First-principles data

Compound	Symmetry	Functional	Largest spin moment on one atom [μB]
MnFeV2O7	C2	DFT-PBE	3.835